Simulation summary

formula & system & method & remark & upper-limit estimate of log10(k$_∞$ / s⁻¹) at T = 200 °C & upper-limit estimate of log10(k$_∞$ / s⁻¹) at T = 300 °C & upper-limit estimate of log10(k$_∞$ / s⁻¹) at T = 400 °C \\
\hline
gas-phase reaction Hf(NMe2)3(acac) → Hf(NMe2)2(acac) + NMe2 & acac: acetylacetonato & a collision-limit estimate on PBE0-D3(BJ) & not checked against measurements & -10.7 & -5.2 & -1.5 \\